alpha-GaN, phosphorus at the nitrogen position paired with a nitrogen interstitial, charge +1, atom: Ga with 3 N at 1.87 to 2.26 Å, 1 P at 2.11 Å and 2 Ga at 2.59 to 2.62 Å, part of the defect by PBEsol ΔSCF on r²SCAN geometries (remark: such values missed their lab check, which had only other elements) -> change in gallium 2p binding energy from its perfect-crystal value 0.66 eV
a-InGaO (In:Ga = 1:5), Ga atom (neighbours O at 1.94, 1.94, 1.98, 1.98 and 2.00 Å; nearest metal Ga at 2.91 Å; 2.5 Å from the defect) at an O vacancy (charge +2; the missing O was bonded to 3 Ga; nearest metals Ga at 2.0 Å, Ga at 2.1 Å, Ga at 2.5 Å, In at 3.0 Å and Ga at 3.3 Å) by HSE06 ΔSCF on r²SCAN geometries (remark: not checked against measurements; a learned potential made the glass; without the cell's charged background, about 0.2 eV higher per unit of positive charge) -> Ga 2p core-level shift (CLS) from the mean Ga binding energy in the pristine film 0.74 eV
InGaZnO$_4$ in a low-density amorphous state at 5.24 g/cm³, Ga atom (neighbours O at 1.83, 1.85 and 1.90 Å; H at 1.60 Å; nearest metal Zn at 3.13 Å; 1.6 Å from the defect) at an O vacancy holding one H (charge +1; as H on metal; the missing O was bonded to 2 In, 1 Ga and 1 Zn; nearest metals Ga at 1.8 Å, Zn at 2.0 Å, In at 2.5 Å, In at 3.1 Å and In at 3.7 Å) by HSE06 ΔSCF on r²SCAN geometries (remark: not checked against measurements; a learned potential made the glass; without the cell's charged background, about 0.2 eV higher per unit of positive charge) -> Ga 2p core-level shift (CLS) from the mean Ga binding energy in the pristine film -0.19 eV
amorphous In-Ga-Zn oxide (In:Ga:Zn = 1:3:2), metal with a share of the trapped electrons at an O vacancy holding one H (charge -1; with two electrons trapped on metals) by LAK ΔSCF on r²SCAN geometries (remark: not checked against measurements; a learned potential made the glass; without the cell's charged background, about 0.2 eV higher per unit of positive charge; some sites may ionize in a larger cell; some sites aren't minima in HSE06; some sites include a lasting rearrangement of the glass; most sites are probably less stable than at charge +1) -> average Ga 2p binding energy shift for 14 sites occupied by Ga, with respect to the Ga average in the defect-free film -0.60 eV, min. ΔBE(Ga 2p) (14 Ga sites, vs. mean Ga BE of the defect-free film) -1.36 eV, Ga 2p chemical shift with respect to the average Ga 2p binding energy in the defect-free film, highest of 14 sites where that atom is gallium 0.09 eV
amorphous indium gallium zinc oxide with an atomic ratio of In:Ga:Zn = 2:2:1, Ga atom (with a share of the trapped electrons; neighbours O at 1.90, 1.94 and 1.98 Å; nearest metal In at 2.64 Å; 3.4 Å from the defect) at interstitial H (charge -1; as a hydroxyl; nearest metals Zn at 2.3 Å, Ga at 2.4 Å, Ga at 2.4 Å, In at 2.8 Å and In at 2.9 Å) by r²SCAN ΔSCF (remark: not checked against measurements; a learned potential made the glass; it may ionize in a larger cell; metals trap two of the electrons, and in HSE06 such forms are almost never as stable as charge +1; without the cell's charged background, about 0.2 eV higher per unit of positive charge) -> Ga 2p core-level shift (CLS) from the mean Ga binding energy in the pristine film -0.54 eV
amorphous In-Ga-Zn oxide (In:Ga:Zn = 3:1:1), Ga atom (with a share of the trapped electrons; neighbours O at 1.92, 1.94 and 2.04 Å; nearest metal In at 2.76 Å; 1.43 Å from the defect) at an O vacancy holding one H (charge -1; as H on metal; the missing O was bonded to 3 In and 1 Ga; nearest metals Ga at 1.4 Å, In at 2.0 Å, In at 2.5 Å, In at 3.6 Å and Ga at 3.9 Å) by r²SCAN ΔSCF (remark: not checked against measurements; a learned potential made the glass; metals trap two of the electrons, and in HSE06 such forms are almost never as stable as charge +1; without the cell's charged background, about 0.2 eV higher per unit of positive charge) -> Ga 2p core-level shift (CLS) from the mean Ga binding energy in the pristine film -0.05 eV
amorphous Ga2O3, Ga atom (with a share of the trapped electrons; neighbours O at 1.88, 1.94, 2.04 and 2.07 Å; nearest metal Ga at 2.60 Å; 1.63 Å from the defect) at an O vacancy (charge 0; the missing O was bonded to 3 Ga; nearest metals Ga at 1.4 Å, Ga at 1.6 Å, Ga at 2.1 Å, Ga at 3.0 Å and Ga at 3.4 Å) by HSE06 ΔSCF on r²SCAN geometries (remark: not checked against measurements; a learned potential made the glass) -> Ga 2p core-level shift (CLS) from the mean Ga binding energy in the pristine film -0.29 eV
amorphous indium gallium zinc oxide with an atomic ratio of In:Ga:Zn = 5:1:6, Ga atom (neighbours O at 1.81, 1.85, 1.93, 1.95 and 2.09 Å; nearest metal In at 3.02 Å), no defects, quench #4 by LAK ΔSCF on r²SCAN geometries (remark: not checked against measurements; a learned potential made the glass) -> Ga 2p core-level shift (CLS) from the mean Ga binding energy in the pristine film -0.19 eV